Compound & Space group & Theory & ΔEf [eV per atom] \\
\hline
Ca4Al3GaAs4O4 & Cm & hybrid DFT (HSE06) & -1.90 \\
WTi2Si2C5 & R3m & DFT-PBEsol & 0.05 \\